Formula & Space group & Theory & Mixing enthalpy with respect to C2/m Hf2TiS2Se4 and C2/m Zr2TiS2Se4 [meV per atom] \\
\hline
triclinic HfZr3Ti2S4Se8 & P1 & r²SCAN+D3(BJ) & 0.106 \\